DFT results

zinc blende ZnO with Ga on 12.5% of the cation sites and compensating vacancies on 6.25% of the cation sites, stress-free, one quasi-random Zn39Ga6O48 cell; LDA (remark: not checked against measurements); energy difference from the wurtzite phase, E − E$_{wurtzite}$: 23.0 meV per formula unit
vacancy-compensated Ce-doped zinc-blende ZnO (Ce on 4.17% and vacancies on 4.17% of cation sites), stress-free, one quasi-random Zn44Ce2O48 cell; r2SCAN+rVV10 (remark: not checked against measurements); energy difference from the wurtzite phase, E − E$_{wurtzite}$: 18.5 meV per formula unit